DFT results

Compound  Symmetry  Case  Method  Remark  Result
wurtzite AlN  P63mc  Li on Al's site, charge -2, no free-carrier scattering, 1e20 defects/cm³, 300 K, relaxation-time approximation  r2SCAN + T-matrix and Boltzmann transport  this method missed its lab check on dopants that give free carriers; the defect's scattering is probably a little low  cut-off frequency below which phonon modes account for 50% of the lattice heat conduction 4.1 THz; phonon mean free path Λ corresponding to a normalized cumulative thermal conductivity of 50% 420 nm
In-Ga-Zn oxide (amorphous, 4:1:1 metal atomic ratio)  -  In atom (bonded to 6 O; 2.74 Å from the defect) at an O vacancy holding two H (charge +2; as one H on metal and a hydroxyl; the missing O was bonded to 3 In and 1 Zn; nearest metals Zn at 1.9 Å, In at 2.1 Å, In at 2.2 Å, In at 2.4 Å and In at 3.6 Å)  DFT (r2SCAN)  not checked against measurements; a learned potential made the glass; without the cell's charged background, about 0.2 eV higher per unit of positive charge; with the core hole its sign may differ  initial-state In 1s binding energy relative to the average for indium in the defect-free film -0.28 eV; In 1s binding energy shift in the initial-state approximation, relative to the same atom without the defect 0.10 eV
SiCl3F on the Si-terminated IrSi(011) surface (axes b < a < c)  -  -  rev-vdW-DF2  this method missed its lab check on binding energies  harmonic free energy of adsorption at 10 Pa and 200 °C 0.79 eV; harmonic free energy of adsorption at 10 Pa and 300 °C 1.02 eV; harmonic free energy of adsorption at 10 Pa and 400 °C 1.26 eV
pristine CoSi2(111) terminated by a complete Si–Co–Si triple layer  -  C atom (bonded to H, 2 C and Co; one of 5 alike) of intact adsorbed CoCp(CO)2, areal coverage of 0.91 per square nanometer  r2SCAN+rVV10  partly dissociated, with a bond stretched by over 18%  bonded C–H distance 1.08 Å; shortest C–C bond 1.41 Å; largest bond length d(C–C) 1.42 Å; bonded C–Co distance 2.14 Å; height h above the top non-H atom of the adsorbate-free slab 3.7 Å